## Si–Si bond scission by HF2⁻ in water for the silicon model cluster Si(OH)F2–SiH3, 3 additional explicit water molecules, 1 M etchant, associative mechanism
LC-ωPBE-D3(BJ)/SMD//B3LYP-D4 results
remark: this method missed its lab check
ΔG of the reactant complex vs. separated reactants (25 °C): 21.2 kJ mol⁻¹
free energy of TS1 (Si–F formation with H transfer) relative to the isolated reactants at 25 °C: 31.3 kJ mol⁻¹
free-energy difference at 25 °C (first intermediate, an adduct, minus separated reactants): 4.7 kJ mol⁻¹
Gibbs free energy change from the free reactants to the second transition state (formation of the Si–F bond and 3 hydrogen transfers) at 25 °C: 44.7 kJ mol⁻¹
G(INT2, adduct) − G(separated reactants) at 25 °C: 1.1 kJ mol⁻¹
Gibbs energy of the third transition state relative to the separated reactants (Si-Si breaks, 25 °C): 77.2 kJ/mol

## O-vacancy defect in an a-In-Zn-O film composition of In:Zn = 5:1 (atomic), 174-atom cell, configuration 6
HSE06 (relaxed in HSE06) + transition-state theory with r2SCAN prefactors results
remark: a learned potential made the glass; not checked against measurements
activation energy for defect diffusion (charge +2, 100–400 °C): 1.26 eV
log₁₀(D₀ / cm² s⁻¹) for charge state +2, 100–400 °C: -0.9

## bare RuAl(110), surface Al atom (bonded to 6 Ru and 4 Al; level with the surface's top heavy atom; one of 8 alike)
PBEsol ΔSCF on r2SCAN+rVV10 geometries results
remark: its lab check passed, but had no case like this
Al 2p3/2 CLS relative to the substrate component: 0.15 eV

## amorphous Ga2O3, Ga atom (bonded to 4 O at 1.83 to 1.85 Å), pristine structure from quench run 2
LAK on r2SCAN geometries results
remark: such values missed their lab check; a learned potential made the glass
C_Q(⁷¹Ga): 12.9 MHz

## single Ru adatom at a B step (with a triangular microfacet) of Ru(0001), with Sn in every third edge site
PBEsol results
remark: the same calculation in r2SCAN+rVV10 missed its lab check on metal adatoms; functionals disagree on its spin; the added element's arrangement is assumed
adsorption energy at the step foot, relative to the free atom (negative = bound): -6.789 eV

## InGaZnO4 (amorphous, quench rate = 270 K/ps), Ga atom (neighbours O at 1.79, 1.83, 1.85 and 1.99 Å; nearest metal Ga at 2.72 Å; 3.15 Å from the defect) at an O vacancy (charge +2; the missing O was bonded to 2 In and 1 Ga; nearest metals In at 2.6 Å, In at 2.6 Å, Zn at 2.8 Å, In at 2.9 Å and Ga at 3.1 Å)
LAK ΔSCF on r2SCAN geometries results
remark: not checked against measurements; a learned potential made the glass; without the cell's charged background, about 0.2 eV higher per unit of positive charge
Ga 2p chemical shift in binding energy, referenced to the average of all Ga sites in the defect-free film: 0.85 eV

## gas-phase ion-pair dissociation e⁻ + OsOF → OsO⁺ + F⁻ + e⁻
r2SCAN-D4//ωB97X-D3(BJ) results
remark: not checked against measurements; a ground state's spin is unsure
thermodynamic threshold energy at 0 K: 10.75 eV

## vapor-phase elimination of atomic I from CoI(CO)2 to give Co(CO)2
B2GP-PLYP-D3(BJ)//ωB97X-D3(BJ) results
remark: not checked against measurements; the double hybrid and the other functionals disagree; spin-contaminated
0 K bond dissociation energy: 1.90 eV